Computed values

According to HSE06, monoclinic Nb3TeS (#11) has a calculated electronic band gap of 0.00 eV. According to HSE06, trigonal SnAs4Se7 (#164) has a calculated electronic band gap of 0.49 eV. According to HSE06, monoclinic Rb2Pb3Cl8 (#12) has a calculated electronic band gap of 4.36 eV. According to r2SCAN, rhombohedral MgPd2Zn2Ga2 (#166) has a calculated electronic band gap of 0.00 eV. According to HSE06, half-Heusler ZrCoSb has a calculated electronic band gap of 1.57 eV. At the HSE06 level, orthorhombic Al10Ge2O19 (#36) shows a calculated electronic band gap of 4.16 eV. At the HSE06 level, orthorhombic RbCu2I3 (#63) shows a calculated electronic band gap of 3.59 eV. At the HSE06 level, C10H12N4O5S2Zn (C2/c) shows a calculated electronic band gap of 4.52 eV. At the HSE06 level, hexagonal molybdenum dinitride (#187) shows a calculated electronic band gap of 1.25 eV. According to GW (G0W0 from r2SCAN), Y2MoO6 (C2/c) has a calculated electronic band gap of 4.18 eV. According to HSE06, monoclinic RbGaH2AsO4F3 (#15) has a calculated electronic band gap of 6.60 eV. According to r2SCAN, monoclinic KNa2Tl3F6 (#12) has a calculated electronic band gap of 3.15 eV.